Calculated properties

SrCuSn6 [P4/mmm]
functional: r²SCAN
N_4d(E_F) of Sr in states/(eV·Sr atom): 0.35
N_3d(E_F) of Cu in states/(eV·Cu atom): 0.093
N_5s(E_F) of Sn in states/(eV·Sn atom): 0.10
N_5p(E_F) of Sn in states/(eV·Sn atom): 0.37

Zr3Ni2Ga6 [Pmmn]
functional: r²SCAN
N_4d(E_F) of Zr in states/(eV·Zr atom): 0.60
N_3d(E_F) of Ni in states/(eV·Ni atom): 0.57
N_4s(E_F) of Ga in states/(eV·Ga atom): 0.023
N_4p(E_F) of Ga in states/(eV·Ga atom): 0.15

Y₄RhTeSe₂ [P2/m]
functional: r2SCAN+rVV10
N_4d(E_F) of Y in states/(eV·Y atom): 0.97
N_4d(E_F) of Rh in states/(eV·Rh atom): 0.30
N_5s(E_F) of Te in states/(eV·Te atom): 0.008
N_5p(E_F) of Te in states/(eV·Te atom): 0.098
N_4p(E_F) of Se in states/(eV·Se atom): 0.084

HfRhSn [F4̄3m]
functional: r²SCAN
N_5d(E_F) of Hf in states/(eV·Hf atom): 1.68
N_4d(E_F) of Rh in states/(eV·Rh atom): 0.74
N_5s(E_F) of Sn in states/(eV·Sn atom): 0.017
N_5p(E_F) of Sn in states/(eV·Sn atom): 0.95

CaSb3 [C2/m]
functional: r2SCAN+rVV10
N_3d(E_F) of Ca in states/(eV·Ca atom): 0.068
N_5s(E_F) of Sb in states/(eV·Sb atom): 0.020
N_5p(E_F) of Sb in states/(eV·Sb atom): 0.19

Pd₂MnSi [Cmcm]
functional: r²SCAN
N_4d(E_F) of Pd in states/(eV·Pd atom): 0.13
N_3d(E_F) of Mn in states/(eV·Mn atom): 0.21
N_3p(E_F) of Si in states/(eV·Si atom): 0.30

BaSr₂Mg₂ [P4/mbm]
functional: r²SCAN
N_5d(E_F) of Ba in states/(eV·Ba atom): 0.98
N_4d(E_F) of Sr in states/(eV·Sr atom): 0.97

Ba₂NiPaO₆ [Fm3̄m]
functional: r2SCAN+U
N_5d(E_F) of Ba in states/(eV·Ba atom): 0.003
N_3d(E_F) of Ni in states/(eV·Ni atom): 0.36
N_6d(E_F) of Pa in states/(eV·Pa atom): 0.018
N_5f(E_F) of Pa in states/(eV·Pa atom): 0.16
N_2p(E_F) of O in states/(eV·O atom): 0.19

Ba4MnSb3O12 [Im-3m]
functional: r2SCAN+U
N_5d(E_F) of Ba in states/(eV·Ba atom): 0.003
N_3d(E_F) of Mn in states/(eV·Mn atom): 0.036
N_5s(E_F) of Sb in states/(eV·Sb atom): 0.18
N_5p(E_F) of Sb in states/(eV·Sb atom): 0.024
N_2p(E_F) of O in states/(eV·O atom): 0.049

MnRhIr3 [Cm]
functional: r²SCAN
N_3d(E_F) of Mn in states/(eV·Mn atom): 0.44
N_4d(E_F) of Rh in states/(eV·Rh atom): 0.79
N_5d(E_F) of Ir in states/(eV·Ir atom): 0.89

MgMnAsO6 [P-31c]
functional: r2SCAN+U
N_3d(E_F) of Mn in states/(eV·Mn atom): 0.21
N_4s(E_F) of As in states/(eV·As atom): 0.001
N_4p(E_F) of As in states/(eV·As atom): 0.005
N_2p(E_F) of O in states/(eV·O atom): 0.50

VNiIr₂ [P4/mmm]
functional: r²SCAN
N_3d(E_F) of V in states/(eV·V atom): 0.97
N_3d(E_F) of Ni in states/(eV·Ni atom): 0.87
N_5d(E_F) of Ir in states/(eV·Ir atom): 0.78

TaW₂Fe₉ [R3̄m]
functional: r²SCAN
N_5d(E_F) of Ta in states/(eV·Ta atom): 1.09
N_5d(E_F) of W in states/(eV·W atom): 0.93
N_3d(E_F) of Fe in states/(eV·Fe atom): 0.67

Sc₃Au₄Sn₄ [Immm]
functional: r²SCAN
N_3d(E_F) of Sc in states/(eV·Sc atom): 0.61
N_5d(E_F) of Au in states/(eV·Au atom): 0.059
N_5s(E_F) of Sn in states/(eV·Sn atom): 0.021
N_5p(E_F) of Sn in states/(eV·Sn atom): 0.16

Sr₃InSn₃ [C2/m]
functional: r²SCAN
N_4d(E_F) of Sr in states/(eV·Sr atom): 0.29
N_5s(E_F) of In in states/(eV·In atom): 0.064
N_5p(E_F) of In in states/(eV·In atom): 0.18
N_5s(E_F) of Sn in states/(eV·Sn atom): 0.024
N_5p(E_F) of Sn in states/(eV·Sn atom): 0.21

Ta2NiSe6 [C2/m]
functional: r2SCAN+rVV10
N_3d(E_F) of Ni in states/(eV·Ni atom): 0.14
N_5d(E_F) of Ta in states/(eV·Ta atom): 0.47
N_4p(E_F) of Se in states/(eV·Se atom): 0.059